DFT results

In diffusion along the coincidence interface of Rh(111) with O-terminated α-quartz SiO₂(0001), matched at 13:4 surface cells, rotated by 13.9°, SiO2 strained by -1.5% and -1.5% | r2SCAN meta-GGA (remark: this method missed its lab check; an idealized interface; metastable, as the host can rebuild around the defect) | E(In interstitial or interstitialcy) − E(most stable In state there): 0.82 eV